Computed values

## orthorhombic Ti₈MoSb₂ (Immm)
r2SCAN results
electrons per atom (filled shells, Sb 5p): 3.8
band centre from the Fermi level (filled shells, Sb 5p): -4.23 eV

## tetragonal LiLaPH (P4/nmm)
r2SCAN results
electrons per atom (filled shells, La 5d): 1.9
electrons per atom (filled shells, La 4f): 0.2
band centre from the valence band top (filled shells, La 4f): -1.64 eV
electrons per atom (filled shells, P 3p): 4.3
band centre from the valence band top (filled shells, P 3p): -1.60 eV
electrons per atom (filled shells, H 1s): 1.1

## Ba3Mg7Au4 (C2/m)
r2SCAN results
electrons per atom (filled shells, Ba 5p): 6.0
band centre from the Fermi level (filled shells, Ba 5p): -13.92 eV
electrons per atom (filled shells, Au 5d): 9.8
band centre from the Fermi level (filled shells, Au 5d): -4.85 eV

## monoclinic Tl₃Pu₂SnTe₆ (C2/m)
r2SCAN+rVV10 results
electrons per atom (filled shells, Sn 5s): 1.9
band centre from the Fermi level (filled shells, Sn 5s): -5.45 eV
electrons per atom (filled shells, Sn 5p): 1.8
electrons per atom (filled shells, Te 5s): 1.7
band centre from the Fermi level (filled shells, Te 5s): -10.61 eV
electrons per atom (filled shells, Te 5p): 4.3

## C6H9N15O4 (P-1)
r2SCAN+rVV10 results
electrons per atom (filled shells, C 2p): 1.9
band centre from the valence band top (filled shells, C 2p): -6.26 eV
electrons per atom (filled shells, H 1s): 0.4
band centre from the valence band top (filled shells, H 1s): -8.50 eV
electrons per atom (filled shells, O 2p): 4.4
band centre from the valence band top (filled shells, O 2p): -4.49 eV

## hexagonal Ca₄RhCuZn₂ (P6̄m2)
r2SCAN+rVV10 results
electrons per atom (filled shells, Rh 4d): 9.0
band centre from the Fermi level (filled shells, Rh 4d): -2.03 eV
electrons per atom (filled shells, Cu 3d): 9.9
band centre from the Fermi level (filled shells, Cu 3d): -3.22 eV
electrons per atom (filled shells, Zn 3d): 10
band centre from the Fermi level (filled shells, Zn 3d): -7.37 eV

## tetragonal Ba₄Zn₄N (I4/mmm)
r2SCAN results
electrons per atom (filled shells, Ba 5p): 6.0
band centre from the Fermi level (filled shells, Ba 5p): -13.91 eV
electrons per atom (filled shells, Zn 3d): 10
band centre from the Fermi level (filled shells, Zn 3d): -7.17 eV
electrons per atom (filled shells, N 2p): 4.9
band centre from the Fermi level (filled shells, N 2p): -2.54 eV

## monoclinic CeSc₂I₆ (C2/m)
r2SCAN+rVV10 results
electrons per atom (filled shells, Ce 5d): 2.1
electrons per atom (filled shells, Ce 4f): 1.3
band centre from the valence band top (filled shells, Ce 4f): -0.18 eV
electrons per atom (filled shells, Sc 3d): 1.8
band centre from the valence band top (filled shells, Sc 3d): -2.55 eV
electrons per atom (filled shells, I 5p): 5.3